Calculations on the reaction C2H5* + H* → C2H6(g) (recombinative desorption) at an adatom and the nearest rest atom (N-C2H5 and Al-H) on otherwise H-capped (2×2) AlN(0001) bearing adatoms of nitrogen (1.00 nm² cell) with transition-state theory on rev-vdW-DF2//r2SCAN+rVV10 (remark: r2SCAN+rVV10 missed its lab check on barriers; a lower path may exist) yield a log10 of the rate constant of crossing the barrier in s⁻¹ (1100 °C) of 2.3, a log10 of the rate constant of crossing the barrier in s⁻¹ (1350 °C) of 4.4 and a log10 of the rate constant of crossing the barrier in s⁻¹ (1600 °C) of 5.9.
Calculations on the reaction O-Sb(OEt)2* + H2O → O-Sb(OH)(OEt)* + EtOH (co-reactant's ligand exchange; following O-H* + Sb(OEt)3 → O-Sb(OEt)2* + EtOH; the grafted Sb is bonded to one O of the surface) on hydroxylated α-cristobalite SiO$_2$(101) with 4.9 single silanols per nm² (1.63 nm² cell) with transition-state theory on RPBE//r2SCAN+rVV10 (remark: r2SCAN+rVV10 missed its lab check on barriers) yield a log10 of the rate constant of crossing the barrier in s⁻¹ (from the adsorbed state, 300 °C) of 6.0 and a log10 of the rate constant of crossing the barrier in s⁻¹ (from the adsorbed state, 400 °C) of 7.0.